Formula & Case & Functional & Remark & Electron affinity χ [eV] \\
\hline
SnO2 & sheet, two layers, parallel, O over O & DFT (PBEsol) & - & 5.99 \\
ZrS2 & sheet, two layers, turned 180°, S over S & PBE+rVV10L & - & 5.46 \\
Sb2Se3 & sheet & r2SCAN+D3(BJ) & - & 4.74 \\
GaS & sheet, two layers, turned 180°, S over Ga & SCAN & - & 3.81 \\
InGaTe2 & sheet, two layers, turned 180°, Te over Te & PBE+D3(BJ) & doubtful & 3.95 \\
Bi$_{2}$SeTe$_{2}$ & sheet & r2SCAN+D3(BJ) & doubtful & 4.73 \\
CaCl2 & sheet & r2SCAN+D3(BJ) & - & 2.23 \\
InTe (indium(II) telluride) & sheet, two layers, turned 180°, Te over In & optB86b-vdW & - & 4.27 \\
SnS$_{2}$ (tin(IV) sulfide) & sheet, two layers, parallel, S over a deeper S & PBEsol+D3 & - & 5.35 \\
ScBiSe$_{2}$Te & sheet, two layers, turned 180°, Te over Sc & PBE+D3(BJ) & doubtful & 6.02 \\
WTe$_{2}$ (tungsten telluride) & sheet, two layers, turned 180°, Te over a hollow & DFT (PBEsol) & - & 3.67 \\
InS (indium(II) sulfide) & sheet & RPBE & - & 4.40 \\
MoTe$_{2}$ (molybdenum(IV) telluride) & sheet, two layers, parallel, Te over Te & DFT (PBE) & - & 3.77 \\
WSSe & sheet, two layers, parallel, S over Se & DFT-LDA & doubtful & 3.53 \\
MoSeTe & sheet, two layers, parallel, Se over a hollow & DFT-LDA & doubtful & 3.67 \\
BP (boron monophosphide) & sheet, two layers, parallel, B over a hollow & revTPSS & doubtful & 4.19 \\